Simulation summary

- K$_{2}$MnHgCl$_{6}$ (110) (space group P$\bar{1}$, No. 2), 10.8 Å film: PBEsol (remark: not the ground state) largest spin moment on one atom 4.306 μB
- β-silver gallium oxide (010), 14.2 Å film: r2SCAN+rVV10+SOC (remark: doubtful: it includes the strain energy of another functional's geometry) surface energy 1.37 J/m²
- MoNi2Zn (space group P4/mmm), (110) surface, 9.3 Å film: BEEF-vdW work function 4.66 eV
- Cs$_{3}$MnI$_{5}$ (space group I4/mcm, No. 140), neutral V$_\text{Cs}$ defect (11-fold site), 36-atom cell: PBEsol net spin moment of the cell 19 μB, largest spin moment on one atom 4.217 μB